| formula | symmetry | system | functional | remark | result |
|---|---|---|---|---|---|
| Mn6Fe3CoGe6 | P312, trigonal | - | DFT-PBEsol | - | computed band-gap energy 0.0 eV |
| Zr2CoGe | P2_1/m, monoclinic | - | SOGGA | doubtful: it includes the strain energy of another functional's geometry | ΔEf -0.7 eV/atom |
| SnSi11 | P31m | neutral H interstitial, 36-atom cell | hybrid DFT (HSE06) | - | computed largest gap near EF 0.424 eV; computed ε(lowest unoccupied) − ε(highest occupied) 0.000 eV |
| Hf9In2Al | P4/mmm, tetragonal | neutral Al_{In}, 24-atom cell, chemical potentials of the pure elements | OFR2 | doubtful: it includes the strain energy of another functional's geometry | formation energy E_f -0.1 eV |